r²SCAN ΔSCF on HSE06 geometries gives a C atom (bonded to 1 C at 1.56 Å and 3 Si at 1.90 to 1.95 Å; bonded to the added C; 1.1 Å into the 4H-SiC from the interface) at interstitial C (charge -1; spin moment 1 μB; 0.9 Å into the 4H-SiC from the interface) in a stack of SiO2/4H-SiC(1-100) (remark: atoms' shifts narrowly missed their lab check; one small model of the interface; the mean of any spin-split line; includes a wider rearrangement of the stack; atoms move off their sites) a ΔEB(C 1s) relative to the mean EB inside the 4H-SiC without the defect of 0.30 eV.
RPBE//rev-vdW-DF2 gives the reaction Ti(N(CH3)2)2Cl2* + H* → Ti(N(CH3)2)2Cl* + HCl* on Al-terminated Al3Ti(110) precovered with 17.1 H per nm² (cell cross-section 1.4 nm^2) (remark: the layer rearranges into a higher form than its reference, and a lower one may exist; the search may have missed a lower arrangement of the layer; only an estimate, as no saddle converged) an energy barrier measured from the isolated adsorbed reactants of 2.40 eV and a ΔEa,app (covered − clean), with gas-phase reference states of 1.51 eV.